Simulation summary

- RbLiI2 (space group Cmcm): rSCAN volume 40.4 Å³/atom
- WMoRuNi (space group Pmm2): MACE-MPA-0 (machine-learned potential) energy of formation 0.03 eV/atom
- AlIn₃P₂AsSb (space group P1): r2SCAN meta-GGA lowest optical phonon at the zone centre (negative if imaginary) 60.78 cm⁻¹
- K2Na2OSe (space group P4mm), +1.6% biaxial strain in the (100) plane, other dimensions held: DD-r2SCANH calculated smallest direct gap 3.975 eV
- HfGe₃O₈ (space group P2/m): DFT (PBEsol) lowest optical phonon at the zone centre (negative if imaginary) 109.1 cm⁻¹, mean lattice thermal conductivity at 300 K 18.61 W/(m K), mean lattice thermal conductivity at 300 K with a single isotope of each element 18.96 W/(m K)
- Al₄Pb (space group I4/m): LDA (VWN) density of states within about 0.2 eV of the Fermi level 0.443 states/eV per atom
- K₂TeO₃ (space group Cc): MACE-MPA-0 (machine-learned potential) bulk modulus 20 GPa
- SrCa₂CuN (space group P4/mmm): PET-OMAD-S (machine-learned potential) (remark: without LO-TO splitting) top optical phonon 310 cm-1